DFT results

crystal  symmetry  system  functional  theoretical band-gap energy [eV]
Y2HfO5  No. 63  (001)-oriented surface, 5.4 Å film  HSE06@PBE  3.99